1. Ta3Nb5N8 (P-6m2), P-6m2 order with 19% unlike pairs: MACE-MPA-0 (machine-learned potential) bulk modulus 405 GPa